Simulation summary

Compound  Space group  System  Functional  Result  experimental value
TiRhCuSi2  I-4m2  -  DFT (LDA)  D(E) averaged from about 0.2 eV below to about 0.2 eV above E$_{F}$ 0.451 states/eV per atom  -
delta′-niobium nitride  No. 194  +1% (11$\bar{2}$0) biaxial strain, out-of-plane dimension fixed  SCAN  calculated bandgap energy 0.00 eV  unstrained NbN (δ, cubic, Fm-3m): band gap 0 eV (a metal, no gap)
MgZrAg  No. 194  -  DFT-PBEsol  lowest zone-center optical phonon frequency (negative if imaginary) 68.86 cm-1; basal-plane ρ$_{e}$-ph at room temperature 98.95 μΩ-cm; e-ph resistivity at room temperature (I ∥ c) 17.07 μΩ-cm; λ$_{e}$-ph 0.485; mean free path of electrons at room temperature 4.175 nm  -
WSe$_{3}$ (tungsten triselenide)  No. 204  -3% (001) biaxial strain  GFN1-xTB (tight binding)  energy relative to the unstrained structure 28.78 meV atom⁻¹; mean biaxial stress (tension positive) -7.825 GPa  -